In experiments on AgReO4 (I41/a), the formation enthalpy is -176 kcal/mol (298 K). According to r2SCAN, tetragonal AgReO4 [I41/a] has a formation energy of -1.4 eV per atom.

According to r²SCAN+rVV10, BiSc6Te5 [C2/m] has a surface energy of the lowest termination of the easiest face of 0.53 J/m².

At the HSE06 level, rhombohedral GeAs2Se4 [R-3m] shows a computed least direct gap of 0.85 eV and a computed band gap with spin-orbit coupling of 0.77 eV.

According to DFT (r²SCAN), spinel ZnFe2O4 [Fd-3m] (start: r²SCAN) has a band gap of the r2SCAN run from which G0W0 starts of 1.29 eV.

At the r2SCAN level, monoclinic Gd3ScTa12O36 [Cm] shows a shear modulus of 86 GPa and a Young's modulus of 213 GPa.

At the DD-r²SCANH with spin-orbit coupling level, Ag16SnSi7S24 [P1] shows a computed band gap of 2.8 eV.

According to the study of doping limits (r²SCAN, against HSE06's band edges), MgZn2BeO4 [I-42m] has a n-type doping limit below the conduction-band bottom of -0.48 eV, a p-type doping limit above the valence-band top of 0.53 eV and a lower doping limit of -0.48 eV.

According to G₀W₀@r²SCAN, cubic Ni4TiGeO8 [F-43m] (start: r²SCAN) has a band gap by G0W0 from r2SCAN of 3.76 eV, a least direct gap within one spin by G0W0 from r2SCAN of 3.76 eV, a splitting of the conduction edge between the spins by G0W0 from r2SCAN of 0.00 eV and a splitting of the valence edge between the spins by G0W0 from r2SCAN of 0.00 eV.

According to r²SCAN+rVV10, a (1 1 2) slab of orthorhombic CaRhIn [Pnma] has a work function of 3.7 eV.

According to HSE06, triclinic AuSi29N40 [P1] has a computed band gap of 1.3 eV.

According to RPBE, a (1 1 -1) slab of monoclinic AuGa [P21/m] has an adsorption energy of N by RPBE of 1.59 eV.

At the r2SCAN level, rhombohedral La2NiOsO6 [R-3] shows an elongation of the equilibrium shape of 1, a flatness of the equilibrium shape of 1.04, a share of the equilibrium shape on its main form of face of 33 %, a mean surface energy of the equilibrium shape of 1.243 J/m², a formation energy of a 5 nm particle of -2.328 eV per atom and a sphericity of the equilibrium shape of 0.95.

At the r2SCAN level, tetragonal Ag2MgSiTe4 [I-42m] shows an energy of the cheapest swap of two unlike atoms of 0.11 eV.

According to HSE06, KGdPdO3 [C2/m] has a computed least direct gap of 3.03 eV.

According to r2SCAN, the (20-1) surface of Pd5Bi2 [C2/m] has a work function of 4.3 eV.

According to PBE0, triclinic Sr3Mg8Cr(PO4)8 [P-1] has a volume of 13 Å³ per atom.